DFT results

crystal & functional & remark & result \\
\hline
Zn0.0625Cd0.9375S/In0.9375Ga0.0625P on InP(110) & HSE06 + spin-orbit coupling & this method failed a lab check: barrier for electrons & conduction-band edge of In0.9375Ga0.0625P above that of Zn0.0625Cd0.9375S 0.179 eV \\
ZnCdSe (Zn fraction 0.375)/Zn0.1875Cd0.25Mg0.5625S0.4375Se0.1875Te0.375 heterojunction, pseudomorphic on InP(001) & HSE06 + spin-orbit coupling & - & conduction-band edge of Zn0.1875Cd0.25Mg0.5625S0.4375Se0.1875Te0.375 above that of Zn0.375Cd0.625Se 0.733 eV; valence-band edge of Zn0.375Cd0.625Se above that of Zn0.1875Cd0.25Mg0.5625S0.4375Se0.1875Te0.375 -0.114 eV; theoretical bandgap of Zn0.375Cd0.625Se 1.62 eV; theoretical bandgap of Zn0.1875Cd0.25Mg0.5625S0.4375Se0.1875Te0.375 2.24 eV \\